First-principles data

Formula	System	Functional	Remark	Result
clean (100) surface of TiN	S atom (in SH; bonded to H, and to 2 Ti of the surface) of the adsorbed product of the step H2S → SH* + H* (H2S dissociates at a bond to H), surface coverage 0.86 nm⁻²	r²SCAN on r²SCAN+rVV10 geometries	the product may have lower forms	S Bader charge (ground state) -0.51 e; Bader charge on S in the core-hole state, including the charge of the hole -0.40 e; increase in the adsorbate's Bader electron population with the core hole (an overestimate of the charge transfer) 0.47
zincblende zinc sulfide	point defect Sn_Zn, defect charge of 0	DFT-r2SCAN	-	avg. Bader charge (4 S sites, 2.7 Å from defect center) -0.96 e; avg. Bader charge (3 Zn sites, 3.6 Å from defect center) 0.94 e; avg. Bader charge (6 Zn sites, 4.0 Å from defect center) 0.94 e; avg. Bader charge (3 Zn sites, 4.1 Å from defect center) 0.94 e; avg. Bader charge (3 S sites, 4.1 Å from defect center) -0.94 e